Simulation summary

amorphous In-Ga-Zn oxide (In:Ga:Zn = 1:3:6), Ga atom (with a share of the trapped electrons; neighbours O at 1.86, 1.89 and 1.97 Å; nearest metal Ga at 2.58 Å; 1.31 Å from the defect) at an O vacancy (charge 0; the missing O was bonded to 2 Ga and 1 Zn; nearest metals Ga at 1.3 Å, Ga at 1.3 Å, Zn at 3.0 Å, Zn at 3.0 Å and Zn at 3.5 Å); r2SCAN meta-GGA (remark: such values missed their lab check; a learned potential made the glass; includes a lasting rearrangement of the glass); ⁷¹Ga quadrupole coupling constant (C_Q): 17.6 MHz; EFG tensor asymmetry: 0.48
amorphous InGaZnO4 cooled from the melt at 270 K/ps, Ga atom (bonded to 5 O; to 4 O without the defect; 2.44 Å from the defect) at an O vacancy holding two H (charge +2; as one H on metal and a hydroxyl; the missing O was bonded to 2 In and 2 Zn; nearest metals Zn at 1.7 Å, Zn at 1.9 Å, In at 2.9 Å, In at 3.4 Å and Ga at 3.5 Å); r2SCAN meta-GGA (remark: such values missed their lab check; a learned potential made the glass; includes a lasting rearrangement of the glass); ⁷¹Ga quadrupole coupling constant (C_Q): 14.0 MHz; EFG tensor asymmetry: 0.35
amorphous Ga2O3, Ga atom (bonded to 4 O; 3.69 Å from the defect) (the lower in coupling of 2 such) at an O vacancy holding two H (charge +2; as one H on metal and a hydroxyl; the missing O was bonded to 4 Ga; nearest metals Ga at 1.8 Å, Ga at 2.1 Å, Ga at 2.2 Å, Ga at 2.4 Å and Ga at 3.3 Å); r2SCAN meta-GGA (remark: such values missed their lab check; a learned potential made the glass); ⁷¹Ga quadrupole coupling constant (C_Q): -19.0 MHz; EFG tensor asymmetry: 0.67
amorphous oxide with a metal composition of In:Ga:Zn = 2:2:1, Ga atom (bonded to 4 O; 2.68 Å from the defect) at interstitial H (charge -1; as a hydroxyl; nearest metals Ga at 2.7 Å, In at 2.7 Å, In at 2.8 Å, In at 2.9 Å and In at 3.1 Å); HSE06 on r2SCAN geometries (remark: such values missed their lab check; a learned potential made the glass; metals trap two of the electrons, and in HSE06 such forms are almost never as stable as charge +1); ⁷¹Ga quadrupole coupling constant (C_Q): -14.9 MHz
amorphous Ga-Zn oxide (Ga:Zn = 1:2), Ga atom (with a share of the trapped electrons; neighbours O at 1.88, 1.89 and 1.90 Å; nearest metal Ga at 2.56 Å; 1.6 Å from the defect) at an O vacancy (charge 0; the missing O was bonded to 2 Ga and 1 Zn; nearest metals Ga at 1.6 Å, Ga at 1.6 Å, Zn at 2.9 Å, Zn at 3.4 Å and Zn at 3.4 Å); HSE06 on r2SCAN geometries (remark: such values missed their lab check; a learned potential made the glass; includes a lasting rearrangement of the glass); ⁷¹Ga quadrupole coupling constant (C_Q): -13.9 MHz; EFG tensor asymmetry: 0.74
amorphous In-Ga-Zn oxide (In:Ga:Zn = 1:2:1), Ga atom (bonded to 5 O; 3.87 Å from the defect) at an O vacancy (charge +2; the missing O was bonded to 1 In and 2 Ga; nearest metals In at 1.8 Å, Ga at 1.9 Å, Ga at 2.2 Å, Ga at 3.5 Å and Zn at 3.7 Å); r2SCAN meta-GGA (remark: such values missed their lab check; a learned potential made the glass; includes a lasting rearrangement of the glass); ⁷¹Ga quadrupole coupling constant (C_Q): 18.7 MHz; EFG tensor asymmetry: 0.42
amorphous oxide with a metal composition of In:Ga:Zn = 1:4:1, Ga atom (bonded to 4 O; 3.77 Å from the defect) (the higher in coupling of 2 such) at an O vacancy holding one H (charge -1; as H on metal; the missing O was bonded to 1 In and 2 Ga; nearest metals Ga at 1.4 Å, In at 1.9 Å, Ga at 2.1 Å, In at 3.4 Å and Ga at 3.5 Å); LAK on r2SCAN geometries (remark: such values missed their lab check; a learned potential made the glass; metals trap two of the electrons, and in HSE06 such forms are almost never as stable as charge +1); ⁷¹Ga quadrupole coupling constant (C_Q): 25.9 MHz
a-InGaO (In:Ga = 1:1), Ga atom (bonded to 5 O; 3.42 Å from the defect) at an O vacancy holding two H (charge +2; as one H on metal and a hydroxyl; the missing O was bonded to 1 In and 2 Ga; nearest metals In at 2.0 Å, Ga at 2.2 Å, Ga at 2.2 Å, Ga at 3.2 Å and In at 3.3 Å); LAK on r2SCAN geometries (remark: such values missed their lab check; a learned potential made the glass; the structure isn't a minimum in HSE06); ⁷¹Ga quadrupole coupling constant (C_Q): -15.1 MHz
amorphous oxide with a metal composition of In:Ga:Zn = 4:2:3, Ga atom (bonded to 4 O; 3.22 Å from the defect) at interstitial H (charge -1; as a hydroxyl; nearest metals Zn at 2.3 Å, Ga at 2.5 Å, Zn at 2.6 Å, In at 2.8 Å and Zn at 2.9 Å); LAK on r2SCAN geometries (remark: such values missed their lab check; a learned potential made the glass; it may ionize in a larger cell; metals trap two of the electrons, and in HSE06 such forms are almost never as stable as charge +1; includes a lasting rearrangement of the glass); ⁷¹Ga quadrupole coupling constant (C_Q): 10.0 MHz
amorphous In-Ga-Zn oxide (In:Ga:Zn = 1:1:4), Ga atom (with a share of the trapped electrons; neighbours O at 2.01, 2.03 and 2.05 Å; nearest metal Zn at 2.62 Å; 1.45 Å from the defect) at an O vacancy (charge 0; the missing O was bonded to 1 In, 1 Ga and 1 Zn; nearest metals Ga at 1.4 Å, Zn at 1.5 Å, In at 2.8 Å, Ga at 3.3 Å and Zn at 3.5 Å); LAK on r2SCAN geometries (remark: such values missed their lab check; a learned potential made the glass); ⁷¹Ga quadrupole coupling constant (C_Q): -22.1 MHz; EFG tensor asymmetry: 0.34
amorphous oxide with a metal composition of In:Ga:Zn = 1:3:2, Ga atom (neighbours O at 1.81, 1.82 and 1.84 Å; H at 1.72 Å; nearest metal Zn at 2.94 Å; 1.72 Å from the defect) at an O vacancy holding one H (charge +1; as H on metal; the missing O was bonded to 1 In and 2 Ga; nearest metals Ga at 1.9 Å, Ga at 1.9 Å, In at 2.7 Å, Zn at 3.4 Å and In at 3.5 Å); LAK on r2SCAN geometries (remark: such values missed their lab check; a learned potential made the glass); ⁷¹Ga quadrupole coupling constant (C_Q): 26.7 MHz; EFG tensor asymmetry: 0.67
a-GaZnO (Ga:Zn = 1:1), Ga atom (bonded to 4 O at 1.80 to 1.87 Å), no defects, quench #1; r2SCAN with semicore states (remark: such values missed their lab check; a learned potential made the glass); ⁷¹Ga quadrupole coupling constant (C_Q): 18.0 MHz
amorphous In-Ga-Zn oxide (In:Ga:Zn = 2:1:1), Ga atom (bonded to 4 O at 1.80 to 1.89 Å), defect-free, quenched sample 4; r2SCAN meta-GGA (remark: such values missed their lab check; a learned potential made the glass); ⁷¹Ga quadrupole coupling constant (C_Q): -19.1 MHz; EFG tensor asymmetry: 0.64
amorphous In-Ga oxide (In:Ga = 3:1), Ga atom (bonded to 4 O; 2.58 Å from the defect) at an O vacancy (charge +2; the missing O was bonded to 2 In and 2 Ga; nearest metals In at 2.2 Å, Ga at 2.4 Å, In at 2.5 Å, Ga at 2.6 Å and Ga at 3.4 Å); HSE06 on r2SCAN geometries (remark: such values missed their lab check; a learned potential made the glass; includes a lasting rearrangement of the glass); ⁷¹Ga quadrupole coupling constant (C_Q): 23.3 MHz
amorphous oxide with a metal composition of In:Ga:Zn = 1:1:2, Ga atom (bonded to 4 O at 1.81 to 1.86 Å), no defects, quench #2; LAK on r2SCAN geometries (remark: such values missed their lab check; a learned potential made the glass); ⁷¹Ga quadrupole coupling constant (C_Q): 12.1 MHz
a-GaZnO (Ga:Zn = 5:1), Ga atom (bonded to 4 O at 1.82 to 1.88 Å) (the higher in coupling of 2 such), no defects, quench #1; HSE06 on r2SCAN geometries (remark: such values missed their lab check; a learned potential made the glass); ⁷¹Ga quadrupole coupling constant (C_Q): 17.0 MHz
amorphous In-Ga-Zn oxide (In:Ga:Zn = 4:1:1), Ga atom (with a share of the trapped electrons; neighbours O at 1.85, 1.87 and 1.90 Å; nearest metal In at 2.79 Å; 1.66 Å from the defect) at an O vacancy holding one H (charge -1; as H on metal; the missing O was bonded to 4 In; nearest metals Ga at 1.7 Å, In at 1.7 Å, In at 1.8 Å, In at 3.2 Å and Zn at 3.6 Å); r2SCAN meta-GGA (remark: such values missed their lab check; a learned potential made the glass; it may ionize in a larger cell; metals trap two of the electrons, and in HSE06 such forms are almost never as stable as charge +1; the sign means little, as η is near 1); ⁷¹Ga quadrupole coupling constant (C_Q): 9.7 MHz; EFG tensor asymmetry: 0.83